GGA-PBE predicts that a neutral Hf monovacancy (V_Hf) in HfSnO4 (Cmmm) (pure-element reservoirs, 24-atom supercell) has a defect formation energy of 16.68 eV.